Computed values

1. rock-salt MgO supercell with 1 of its 16 Mg atoms replaced by Be, (001) film at +1% biaxial strain, space group Cm, pseudocubic axes a ≤ b, single domain at 0 K and fixed strain: LDA (remark: the same calculation in r2SCAN+rVV10 missed its lab check; r2SCAN+rVV10 misses the rise in permittivity seen in real (Be,Mg)O films) smallest principal component of the static permittivity tensor 9.22, middle eigenvalue of ε_static 10.5, maximum static dielectric eigenvalue ε_max 11.0
2. SrZrO₃ with the perovskite structure, (111)-oriented film under +2% biaxial strain, space group P21/c, pseudocubic axes with a ≤ b ≤ c, single domain, 0 K, constant strain: LDA (remark: not checked against measurements) smallest principal component of the static permittivity tensor 32.6, middle eigenvalue of ε_static 35.9, maximum static dielectric eigenvalue ε_max 41.9
3. rutile-phase TiO₂ with 5 substitutional Hf on the Ti sublattice per 8-formula-unit supercell, one quasi-random cell, stress-free, space group Imm2, the ideal rutile cell's axes a ≤ b, single domain at 0 K and fixed strain: PBEsol (remark: the same calculation in r2SCAN+rVV10 missed its lab check; the cell is polar, so this may be a frozen ferroelectric's response; undoped rutile TiO2 comes out much too soft) smallest principal component of the static permittivity tensor 29.2, middle eigenvalue of ε_static 53.8, maximum static dielectric eigenvalue ε_max 56.9
4. rutile-phase TiO₂ containing 1 In and 1 P in place of Ti atoms per 8 formula units, most stable configuration found, fully relaxed cell, monoclinic Cm, parent rutile axes with a ≤ b, monodomain, constant strain, T = 0 K: r²SCAN+rVV10 with PBEsol's Born charges and ε∞ (remark: this method missed its lab check; the cell is polar, so this may be a frozen ferroelectric's response; undoped rutile TiO2 comes out much too soft) smallest principal component of the static permittivity tensor 66.5, middle eigenvalue of ε_static 75.2, maximum static dielectric eigenvalue ε_max 126
5. perovskite LaAlO3, (001) film at +2% biaxial strain, space group Imma, pseudocubic axes a ≤ b, single domain at 0 K and fixed strain: LDA (remark: not checked against measurements) smallest principal component of the static permittivity tensor 23.5, middle eigenvalue of ε_static 26.6, maximum static dielectric eigenvalue ε_max 34.3
6. TiO₂ with a rutile-type crystal structure, (111) thin film under 25% of the strain needed to match the RuO₂ lattice, space group C2/m, parent rutile axes a ≤ b, single-domain state at 0 K, strain held fixed: r²SCAN+rVV10 with PBEsol's Born charges and ε∞ (remark: this method missed its lab check; its symmetry isn't settled; undoped rutile TiO2 comes out much too soft) smallest principal component of the static permittivity tensor 168, middle eigenvalue of ε_static 296, maximum static dielectric eigenvalue ε_max 401
7. a (001) superlattice of perovskite SrTiO3 and SrHfO3, 1 and 1 cation planes in turn, stress-free, space group Pc, pseudocubic axes a ≤ b, single domain at 0 K and fixed strain: r²SCAN+rVV10 with PBEsol's Born charges and ε∞ (remark: this method missed its lab check; the cell is polar, so this may be a frozen ferroelectric's response; its symmetry isn't settled; omits the quantum motion that keeps real SrTiO3 non-polar) smallest principal component of the static permittivity tensor 38.0, middle eigenvalue of ε_static 47.1, maximum static dielectric eigenvalue ε_max 65.2
8. anatase TiO₂ co-doped with 2 Sc substituting for Ti and 2 interstitial Li per 8 formula units, lowest-energy arrangement identified, zero stress, space group C2/m, ideal anatase setting with a ≤ b, monodomain, clamped (constant-strain) response at 0 K: LDA (remark: the same calculation in r2SCAN+rVV10 missed its lab check; functionals give different space groups) smallest principal component of the static permittivity tensor 20.7, middle eigenvalue of ε_static 40.7, maximum static dielectric eigenvalue ε_max 120
9. anatase TiO2 with 1 In for Ti and 1 Cl for O in 8 formula units, lowest arrangement found, stress-free, space group P1, the ideal anatase cell's axes a ≤ b, single domain at 0 K and fixed strain: r²SCAN+rVV10 with PBEsol's Born charges and ε∞ (remark: this method missed its lab check; functionals give different forms of the anatase cell; functionals disagree on how polar it is) smallest principal component of the static permittivity tensor 17.0, middle eigenvalue of ε_static 19.6, maximum static dielectric eigenvalue ε_max 31.8
10. a (110) superlattice of perovskite SrTiO3 and LaAlO3, 1 and 1 cation planes in turn, stress-free, space group Pmma, pseudocubic axes a ≤ b, single domain at 0 K and fixed strain: LDA (remark: the same calculation in r2SCAN+rVV10 missed its lab check; its symmetry isn't settled; omits the quantum motion that keeps real SrTiO3 non-polar) smallest principal component of the static permittivity tensor 24.0, middle eigenvalue of ε_static 45.1, maximum static dielectric eigenvalue ε_max 48.1
11. rutile-phase TiO₂ with 1 substitutional Hf on the Ti sublattice per 8-formula-unit supercell, single-domain pseudomorphic (101) film on MoO₂, P1 symmetry, referred to the ideal rutile axes, at constant strain and 0 K: PBEsol (remark: the same calculation in r2SCAN+rVV10 missed its lab check; for one orientation of the dopants; the cell is polar, so this may be a frozen ferroelectric's response; undoped rutile TiO2 comes out much too soft) smallest principal component of the static permittivity tensor 61.8, middle eigenvalue of ε_static 141, maximum static dielectric eigenvalue ε_max 185
12. SrTiO₃ (perovskite, 8 f.u. cell, 4 Ba in place of Sr), one quasi-random cell, (001) film clamped to the lattice of SrMoO3, space group Cc, pseudocubic axes a ≤ b, single domain at 0 K and fixed strain: r²SCAN+rVV10 with PBEsol's Born charges and ε∞ (remark: this method missed its lab check; functionals disagree over twofold along one direction; for one orientation of the dopants; the cell is polar, so this may be a frozen ferroelectric's response; omits the quantum motion that keeps real SrTiO3 non-polar) smallest principal component of the static permittivity tensor 54.0, middle eigenvalue of ε_static 103, maximum static dielectric eigenvalue ε_max 228
13. SrTiO₃ (perovskite, 8 f.u. cell, 4 Hf in place of Ti), one quasi-random cell, stress-free, space group Cc, pseudocubic axes a ≤ b ≤ c, single domain at 0 K and fixed strain: LDA (remark: the same calculation in r2SCAN+rVV10 missed its lab check; the cell is polar, so this may be a frozen ferroelectric's response; its symmetry isn't settled; omits the quantum motion that keeps real SrTiO3 non-polar) smallest principal component of the static permittivity tensor 43.6, middle eigenvalue of ε_static 65.9, maximum static dielectric eigenvalue ε_max 107
14. RP-phase Sr₄Ti₃O₁₀, (001) film at +0.5% biaxial strain, space group Cmc21, the ideal Ruddlesden-Popper cell's axes a ≤ b, single domain at 0 K and fixed strain: PBEsol (remark: the same calculation in r2SCAN+rVV10 missed its lab check; functionals disagree on whether it's polar; the cell is polar, so this may be a frozen ferroelectric's response; its symmetry isn't settled) smallest principal component of the static permittivity tensor 37.6, middle eigenvalue of ε_static 510, maximum static dielectric eigenvalue ε_max 1040
15. TiO₂ in the rutile structure with Bi on 2 of the Ti sites and 1 O site left vacant in 12 formula units, lowest arrangement found, stress-free, space group Pm, the ideal rutile cell's axes a ≤ b, single domain at 0 K and fixed strain: r²SCAN+rVV10 with PBEsol's Born charges and ε∞ (remark: this method missed its lab check; the rutile cell is partly reconstructed; the rutile cell can't hold a distortion that may lower it; a very soft mode makes the permittivity uncertain along one axis; functionals disagree on whether it's polar; the cell is polar, so this may be a frozen ferroelectric's response; its symmetry isn't settled; undoped rutile TiO2 comes out much too soft) smallest principal component of the static permittivity tensor 33.4, middle eigenvalue of ε_static 45.8, maximum static dielectric eigenvalue ε_max 89.2
16. Ruddlesden-Popper Sr₃Ti₂O₇ supercell (2 f.u.) in which Sn replaces 2 of the Ti atoms, lowest arrangement found, stress-free, space group P21/m, the ideal Ruddlesden-Popper cell's axes a ≤ b, single domain at 0 K and fixed strain: r²SCAN+rVV10 with PBEsol's Born charges and ε∞ (remark: this method missed its lab check) smallest principal component of the static permittivity tensor 17.7, middle eigenvalue of ε_static 23.8, maximum static dielectric eigenvalue ε_max 31.4
17. rutile-phase TiO₂ with 1 substitutional Hf on the Ti sublattice per 16-formula-unit supercell, stress-free, space group Fmmm, the ideal rutile cell's axes a ≤ b, single domain at 0 K and fixed strain: r²SCAN+rVV10 with PBEsol's Born charges and ε∞ (remark: this method missed its lab check; a very soft mode makes the permittivity uncertain along one axis; functionals disagree over twofold along one direction; functionals disagree on whether it's polar; undoped rutile TiO2 comes out much too soft) smallest principal component of the static permittivity tensor 480, middle eigenvalue of ε_static 910, maximum static dielectric eigenvalue ε_max 1120
18. rutile TiO2 with 2 Y for Ti and 2 Cl for O in 8 formula units, lowest arrangement found, stress-free, space group Imma, the ideal rutile cell's axes a ≤ b, single domain at 0 K and fixed strain: r²SCAN+rVV10 with PBEsol's Born charges and ε∞ (remark: this method missed its lab check; undoped rutile TiO2 comes out much too soft) smallest principal component of the static permittivity tensor 28.3, middle eigenvalue of ε_static 39.0, maximum static dielectric eigenvalue ε_max 113
19. perovskite SrHfO3, (111) film at -2% biaxial strain, space group P21/c, pseudocubic axes a ≤ b ≤ c, single domain at 0 K and fixed strain: LDA (remark: not checked against measurements) smallest principal component of the static permittivity tensor 23.0, middle eigenvalue of ε_static 23.8, maximum static dielectric eigenvalue ε_max 27.8
20. a (100) superlattice of rutile TiO2 and GeO2, 1 and 3 cation planes in turn, stress-free, space group P2/m, the ideal rutile cell's axes, single domain at 0 K and fixed strain: LDA (remark: the same calculation in r2SCAN+rVV10 missed its lab check; undoped rutile TiO2 comes out much too soft) smallest principal component of the static permittivity tensor 18.1, middle eigenvalue of ε_static 21.6, maximum static dielectric eigenvalue ε_max 60.1
21. TiO₂ in the rutile structure with Ba on 1 of the Ti sites and 1 O site left vacant in 12 formula units, lowest-energy ordering found, stress-free lattice, symmetry P1, ideal rutile axes chosen so that a ≤ b, single domain, mechanically clamped response at 0 K: PBEsol (remark: the same calculation in r2SCAN+rVV10 missed its lab check; the rutile cell is probably only metastable; the rutile cell is partly reconstructed; the rutile cell can't hold a distortion that may lower it; the cell is polar, so this may be a frozen ferroelectric's response; undoped rutile TiO2 comes out much too soft) smallest principal component of the static permittivity tensor 54.3, middle eigenvalue of ε_static 66.6, maximum static dielectric eigenvalue ε_max 118
22. TiO₂ with a rutile-type crystal structure, (101) film strained 50% of the way to the lattice of MoO2, space group P1, the ideal rutile cell's axes, single domain at 0 K and fixed strain: LDA (remark: the same calculation in r2SCAN+rVV10 missed its lab check; its symmetry isn't settled; undoped rutile TiO2 comes out much too soft) smallest principal component of the static permittivity tensor 166, middle eigenvalue of ε_static 284, maximum static dielectric eigenvalue ε_max 700
23. perovskite CaTiO₃:La,Sc (2 La_Ca + 2 Sc_Ti per 8 f.u.), single-domain crystal at 0 K modeled by one zero-stress SQS, strain held fixed, space group P1, pseudocubic lattice constants a ≤ b ≤ c: r²SCAN+rVV10 with PBEsol's Born charges and ε∞ (remark: this method missed its lab check; the perovskite cell's tilts and polarity may come from its cation order; functionals disagree on how polar it is; the cell is polar, so this may be a frozen ferroelectric's response; r2SCAN+rVV10 overestimates undoped CaTiO3's permittivity) smallest principal component of the static permittivity tensor 55.6, middle eigenvalue of ε_static 80.6, maximum static dielectric eigenvalue ε_max 282
24. Ruddlesden-Popper Sr3Zr2O7, (001) film at 0% biaxial strain, space group Cmc21, the ideal Ruddlesden-Popper cell's axes a ≤ b, single domain at 0 K and fixed strain: LDA (remark: not checked against measurements) smallest principal component of the static permittivity tensor 18.2, middle eigenvalue of ε_static 26.5, maximum static dielectric eigenvalue ε_max 31.8